Calculated properties

Crystal & System & Method & Remark & net atomic charge of H from Bader analysis [e] \\
\hline
hydrogen interstitial (H_i) in a-Ga-Sn-Zn-O with Ga:Sn:Zn = 1:2:4 & H sitting 1.81 Å from the Zn it is bonded to, first O neighbour of H at 2.33 Å, defect in the 0 charge state & r2SCAN & a learned potential made the glass & -0.09 \\